{"formula": "w-Al0.67Sc0.33N:B with B at 8.33% of cation sites", "case": "(0001) film at +1% biaxial strain, one quasi-random Al28Sc16B4N48 cell", "xc": "LDA", "remark": "not checked against measurements", "open-circuit LA velocity along c, v_L^D [km s⁻¹]": 7.96}
{"formula": "P substitutionals on Ti sites at the (113) TB in C54 TiSi2", "case": "1.4 solute atoms per nm², with a the shortest axis and c the longest", "xc": "PBEsol", "remark": "not checked against measurements", "lowest segregation energy relative to the same kind of site in bulk TiSi2 (negative if bound) [eV]": -2.39}
{"formula": "hydroxylated monoclinic HfO2(-111) surface (2.3 terminal OH/nm², 2.3 bridging OH/nm²)", "case": "adsorbed product of the step O-H* + Zr(NMe2)4 → O-Zr(NMe2)3* + HNMe2, coverage 0.76 per nm²", "xc": "r²SCAN on r²SCAN+rVV10 geometries", "remark": "the product may have lower forms", "E_vac(with adsorbate) − E_vac(without adsorbate) [eV]": -0.63}
{"formula": "Au on W's site in free-standing monolayer 2H-WSe2", "xc": "r²SCAN+rVV10", "remark": "such values missed their lab check", "trap level E_t − E_v (+/0) [eV]": 0.28, "trap depth E_c − E_t (+/0) [eV]": 1.42, "(+1/0) charge transition level relative to the vacuum level [eV]": -5.07, "trap level E_t − E_v (0/-) [eV]": 1.16, "trap depth E_c − E_t (0/-) [eV]": 0.54, "(0/-1) charge transition level relative to the vacuum level [eV]": -4.18}